With HSE06 on r²SCAN geometries, we obtain for a Ga atom (neighbours O at 1.84, 1.89, 1.95, 1.97 and 2.20 Å; nearest metal Ga at 2.74 Å; 4.44 Å from the defect) at an O vacancy (charge +1; the missing O was bonded to 3 Ga; nearest metals Ga at 1.7 Å, Ga at 1.9 Å, Ga at 2.1 Å, Ga at 3.0 Å and Ga at 3.5 Å) in amorphous Ga2O3 (remark: not checked against measurements; a learned potential made the glass; this method's Ga and In couplings were 30 to 70% too small in two measured radicals; the isotropic part lacks core polarization; this form is never the stable one in HSE06) an isotropic ⁶⁹Ga hyperfine coupling of 66.1 MHz, a principal ⁶⁹Ga hyperfine value (smallest in size) of 62.8 MHz, a principal ⁶⁹Ga hyperfine value (middle in size) of 63.0 MHz and a principal ⁶⁹Ga hyperfine value (largest in size) of 72.5 MHz.
With r2SCAN, we obtain for a Ga atom (neighbours O at 1.84, 1.90, 1.91 and 2.18 Å; nearest metal Ga at 2.69 Å; 1.83 Å from the defect) with the most spin in its sphere at an O vacancy (charge +1; the missing O was bonded to 3 Ga; nearest metals Ga at 1.2 Å, Ga at 1.8 Å, Ga at 3.3 Å, Ga at 3.6 Å and Ga at 3.6 Å) in amorphous In-Ga oxide (In:Ga = 1:5) (remark: not checked against measurements; a learned potential made the glass; this method's Ga and In couplings were 30 to 70% too small in two measured radicals; the isotropic part lacks core polarization; this form is never the stable one in HSE06) an isotropic ⁶⁹Ga hyperfine coupling of 1633 MHz, a principal ⁶⁹Ga hyperfine value (smallest in size) of 1586 MHz, a principal ⁶⁹Ga hyperfine value (middle in size) of 1590 MHz and a principal ⁶⁹Ga hyperfine value (largest in size) of 1722 MHz.
Calculations on a Ga atom (neighbours O at 1.83, 1.84 and 1.90 Å; nearest metal Zn at 2.72 Å; 1.83 Å from the defect) with the most spin in its sphere at an O vacancy (charge +1; the missing O was bonded to 1 Ga and 3 Zn; nearest metals Ga at 1.8 Å, Zn at 2.3 Å, Zn at 2.3 Å, Zn at 2.4 Å and Zn at 3.5 Å) in non-crystalline Ga-Zn oxide of metal composition Ga:Zn = 1:5 with LAK on r²SCAN geometries (remark: not checked against measurements; a learned potential made the glass; the isotropic part lacks core polarization; this form is never the stable one in HSE06) yield an isotropic ⁶⁹Ga hyperfine coupling of 1756 MHz, a principal ⁶⁹Ga hyperfine value (smallest in size) of 1684 MHz, a principal ⁶⁹Ga hyperfine value (middle in size) of 1686 MHz and a principal ⁶⁹Ga hyperfine value (largest in size) of 1897 MHz.
Calculations on a Ga atom (neighbours O at 1.82, 1.86, 1.87 and 1.90 Å; nearest metal Zn at 2.98 Å; 4.54 Å from the defect) at an O vacancy (charge +1; the missing O was bonded to 1 Ga and 2 Zn; nearest metals Ga at 1.8 Å, Zn at 2.1 Å, Zn at 2.1 Å, Zn at 3.2 Å and Zn at 3.5 Å) in InGaZnO4 (amorphous, quench rate = 3 K/ps) with r2SCAN (remark: not checked against measurements; a learned potential made the glass; this method's Ga and In couplings were 30 to 70% too small in two measured radicals; the isotropic part lacks core polarization; this form is never the stable one in HSE06) yield an isotropic ⁶⁹Ga hyperfine coupling of 85.5 MHz, a principal ⁶⁹Ga hyperfine value (smallest in size) of 82.4 MHz, a principal ⁶⁹Ga hyperfine value (middle in size) of 82.9 MHz and a principal ⁶⁹Ga hyperfine value (largest in size) of 91.0 MHz.
With HSE06 on r²SCAN geometries, we obtain for a Ga atom (neighbours O at 1.83, 1.91, 1.92 and 1.95 Å; nearest metal Zn at 2.78 Å; 1.81 Å from the defect) at an O vacancy (charge +1; the missing O was bonded to 2 Ga and 2 Zn; nearest metals Ga at 1.8 Å, Ga at 1.8 Å, Zn at 2.3 Å, Zn at 2.4 Å and Zn at 3.5 Å) in non-crystalline Ga-Zn oxide of metal composition Ga:Zn = 1:1 (remark: not checked against measurements; a learned potential made the glass; this method's Ga and In couplings were 30 to 70% too small in two measured radicals; the isotropic part lacks core polarization; this form is never the stable one in HSE06) an isotropic ⁶⁹Ga hyperfine coupling of 162 MHz, a principal ⁶⁹Ga hyperfine value (smallest in size) of 150 MHz, a principal ⁶⁹Ga hyperfine value (middle in size) of 153 MHz and a principal ⁶⁹Ga hyperfine value (largest in size) of 184 MHz.
Calculations on a Ga atom (neighbours O at 1.81, 1.82, 1.82 and 1.93 Å; nearest metal Ga at 2.87 Å; 3.09 Å from the defect) at an O vacancy holding one H (charge 0; as H on metal; the missing O was bonded to 2 Ga and 1 Zn; nearest metals Ga at 1.8 Å, Ga at 2.0 Å, Zn at 2.4 Å, Ga at 3.1 Å and Ga at 3.1 Å) in non-crystalline Ga-Zn oxide of metal composition Ga:Zn = 5:1 with r2SCAN (remark: not checked against measurements; a learned potential made the glass; this method's Ga and In couplings were 30 to 70% too small in two measured radicals; the isotropic part lacks core polarization; this form is never the stable one in HSE06) yield an isotropic ⁶⁹Ga hyperfine coupling of -33.8 MHz, a principal ⁶⁹Ga hyperfine value (smallest in size) of -33.0 MHz, a principal ⁶⁹Ga hyperfine value (middle in size) of -33.6 MHz and a principal ⁶⁹Ga hyperfine value (largest in size) of -35.0 MHz.
Calculations on a Ga atom (neighbours O at 1.82, 1.85, 1.89 and 1.96 Å; nearest metal Zn at 2.87 Å; 1.78 Å from the defect) at an O vacancy (charge +1; the missing O was bonded to 3 Ga; nearest metals Ga at 1.6 Å, Ga at 1.8 Å, Ga at 1.9 Å, Ga at 3.3 Å and Zn at 3.5 Å) in amorphous Ga-Zn oxide (Ga:Zn = 2:1) with r2SCAN (remark: not checked against measurements; a learned potential made the glass; it may ionize in a larger cell; this method's Ga and In couplings were 30 to 70% too small in two measured radicals; the isotropic part lacks core polarization; this form is never the stable one in HSE06) yield an isotropic ⁶⁹Ga hyperfine coupling of 169 MHz, a principal ⁶⁹Ga hyperfine value (smallest in size) of 165 MHz, a principal ⁶⁹Ga hyperfine value (middle in size) of 166 MHz and a principal ⁶⁹Ga hyperfine value (largest in size) of 176 MHz.
With LAK on r²SCAN geometries, we obtain for a Ga atom (neighbours O at 1.84, 1.86, 1.88 and 1.91 Å; nearest metal Ga at 3.17 Å; 4.32 Å from the defect) at an O vacancy (charge +1; the missing O was bonded to 2 In and 1 Ga; nearest metals In at 1.9 Å, In at 2.0 Å, Ga at 2.3 Å, Ga at 3.6 Å and Ga at 3.6 Å) in non-crystalline In-Ga oxide of metal composition In:Ga = 1:1 (remark: not checked against measurements; a learned potential made the glass; the isotropic part lacks core polarization; this form is never the stable one in HSE06) an isotropic ⁶⁹Ga hyperfine coupling of 101 MHz, a principal ⁶⁹Ga hyperfine value (smallest in size) of 97.0 MHz, a principal ⁶⁹Ga hyperfine value (middle in size) of 97.0 MHz and a principal ⁶⁹Ga hyperfine value (largest in size) of 109 MHz.
Calculations on a Ga atom (neighbours O at 1.82, 1.82, 1.86 and 1.90 Å; nearest metal Zn at 2.93 Å; 6.77 Å from the defect) at an O vacancy holding one H (charge 0; as H on metal; the missing O was bonded to 2 In, 1 Ga and 1 Zn; nearest metals In at 1.9 Å, Zn at 2.0 Å, Ga at 2.6 Å, In at 2.6 Å and Zn at 3.0 Å) in amorphous phase of In-Ga-Zn-O with 1:3:6 cation stoichiometry with LAK on r²SCAN geometries (remark: not checked against measurements; a learned potential made the glass; the isotropic part lacks core polarization; this form is never the stable one in HSE06) yield an isotropic ⁶⁹Ga hyperfine coupling of 36.8 MHz, a principal ⁶⁹Ga hyperfine value (smallest in size) of 35.6 MHz, a principal ⁶⁹Ga hyperfine value (middle in size) of 35.6 MHz and a principal ⁶⁹Ga hyperfine value (largest in size) of 39.2 MHz.
Calculations on a Ga atom (neighbours O at 1.79, 1.85, 1.87 and 2.00 Å; nearest metal Ga at 2.91 Å; 3.93 Å from the defect) at an O vacancy (charge +1; the missing O was bonded to 3 Ga; nearest metals Ga at 1.7 Å, Ga at 1.9 Å, Ga at 2.6 Å, Zn at 3.4 Å and Ga at 3.4 Å) in amorphous In-Ga-Zn oxide (In:Ga:Zn = 1:4:1) with LAK on r²SCAN geometries (remark: not checked against measurements; a learned potential made the glass; the isotropic part lacks core polarization; this form is never the stable one in HSE06) yield an isotropic ⁶⁹Ga hyperfine coupling of -31.0 MHz, a principal ⁶⁹Ga hyperfine value (smallest in size) of -30.4 MHz, a principal ⁶⁹Ga hyperfine value (middle in size) of -30.9 MHz and a principal ⁶⁹Ga hyperfine value (largest in size) of -31.8 MHz.
With r2SCAN, we obtain for a Ga atom (neighbours O at 1.82, 1.85, 1.86 and 1.86 Å; nearest metal Zn at 2.81 Å; 2.31 Å from the defect) at interstitial H (charge 0; as H on metal; nearest metals Zn at 1.7 Å, Ga at 2.3 Å, Ga at 2.6 Å, Ga at 2.9 Å and Ga at 3.0 Å) in amorphous phase of In-Ga-Zn-O with 1:2:1 cation stoichiometry (remark: a learned potential made the glass; this method's Ga and In couplings were 30 to 70% too small in two measured radicals; the isotropic part lacks core polarization; this form is never the stable one in HSE06) an isotropic ⁶⁹Ga hyperfine coupling of -57.1 MHz, a principal ⁶⁹Ga hyperfine value (smallest in size) of -55.7 MHz, a principal ⁶⁹Ga hyperfine value (middle in size) of -57.4 MHz and a principal ⁶⁹Ga hyperfine value (largest in size) of -58.1 MHz.
Calculations on a Ga atom (neighbours O at 1.82, 1.82 and 1.86 Å; nearest metal Zn at 2.93 Å; 1.79 Å from the defect) at an O vacancy (charge +1; the missing O was bonded to 1 In and 2 Ga; nearest metals Ga at 1.8 Å, Ga at 1.9 Å, In at 2.7 Å, Zn at 3.4 Å and In at 3.5 Å) in amorphous phase of In-Ga-Zn-O with 1:3:2 cation stoichiometry with HSE06 on r²SCAN geometries (remark: not checked against measurements; a learned potential made the glass; this method's Ga and In couplings were 30 to 70% too small in two measured radicals; the isotropic part lacks core polarization; this form is never the stable one in HSE06) yield an isotropic ⁶⁹Ga hyperfine coupling of 803 MHz, a principal ⁶⁹Ga hyperfine value (smallest in size) of 753 MHz, a principal ⁶⁹Ga hyperfine value (middle in size) of 755 MHz and a principal ⁶⁹Ga hyperfine value (largest in size) of 900 MHz.
With r2SCAN, we obtain for a Ga atom (neighbours O at 1.87, 1.96, 2.00 and 2.21 Å; nearest metal Zn at 2.86 Å; 1.7 Å from the defect) with the most spin in its sphere at an O vacancy (charge +1; the missing O was bonded to 1 Ga and 2 Zn; nearest metals Ga at 1.7 Å, Zn at 1.9 Å, Zn at 2.3 Å, Ga at 3.0 Å and Ga at 3.5 Å) in non-crystalline Ga-Zn oxide of metal composition Ga:Zn = 1:2 (remark: not checked against measurements; a learned potential made the glass; this method's Ga and In couplings were 30 to 70% too small in two measured radicals; the isotropic part lacks core polarization; this form is never the stable one in HSE06) an isotropic ⁶⁹Ga hyperfine coupling of 2022 MHz, a principal ⁶⁹Ga hyperfine value (smallest in size) of 1968 MHz, a principal ⁶⁹Ga hyperfine value (middle in size) of 1971 MHz and a principal ⁶⁹Ga hyperfine value (largest in size) of 2126 MHz.
With r2SCAN, we obtain for a Ga atom (neighbours O at 1.87, 1.90, 1.93, 1.98 and 2.02 Å; nearest metal Ga at 2.86 Å; 4.14 Å from the defect) at an O vacancy (charge +1; the missing O was bonded to 2 Ga; nearest metals Ga at 1.7 Å, Ga at 1.9 Å, Ga at 2.6 Å, In at 3.3 Å and In at 3.6 Å) in non-crystalline In-Ga oxide of metal composition In:Ga = 1:2 (remark: not checked against measurements; a learned potential made the glass; this method's Ga and In couplings were 30 to 70% too small in two measured radicals; the isotropic part lacks core polarization; this form is never the stable one in HSE06) an isotropic ⁶⁹Ga hyperfine coupling of 37.6 MHz, a principal ⁶⁹Ga hyperfine value (smallest in size) of 35.1 MHz, a principal ⁶⁹Ga hyperfine value (middle in size) of 35.4 MHz and a principal ⁶⁹Ga hyperfine value (largest in size) of 42.4 MHz.